DFT results

| Compound | Symmetry | System | Theory | Computed Eg (direct) [eV] | measured |
|---|---|---|---|---|---|
| orthorhombic Pb2ZrTiO6 | Pmm2 | +1.5% equibiaxial strain in (010), other strain components zero | DFT-HSE06 | 3.639 | - |
| ScInAl2N4 | Pm | - | DFT-r2SCAN | 2.556 | - |
| Ge2PtS3Se3 | - | freestanding sheet | HSE06@PBE | 1.289 | - |
| brannerite-type CdV2O6 | C2/m | - | HSEsol | 3.547 | - |
| rhombohedral ScAlO3 | R3c | under uniaxial strain of -1.2% in the [0001] direction | revPBE | 4.895 | - |
| 3C-SiC | F-43m | under uniaxial strain of -1.5% in the [001] direction | HSE06@PBE | 5.730 | unstrained SiC (cubic, F-43m): smallest direct gap 6.0 eV (300 K) |
| rock-salt LiCl | - | - | PBE0@PBE | 8.662 | band gap 9.4 eV (rock salt, mostly low-temperature values) |
| orthorhombic In2AlAs3 | Imm2 | - | PBE0@PBE | 1.583 | - |
| tetragonal Zn4S2TeSe | P-4m2 | - | DFT-PBEsol | 0.962 | - |
| Li2O | Pn-3m | - | HSEsol | 4.636 | - |
| Mg2SnSiO6 | R3 | -1.5% biaxial strain in the (0001) plane | PBEsol+D3(BJ) | 3.932 | - |
| ZrO2 | P42/nmc | -3% biaxial strain in the (001) plane | RPBE | 4.310 | ZrO2 (tetragonal, P42/nmc): smallest direct gap 5.87 eV (film, nanostructure, 5 nm layers in Al2O3 nanolaminate, Al2O3 absorption subtracted, optical transmission and reflection) |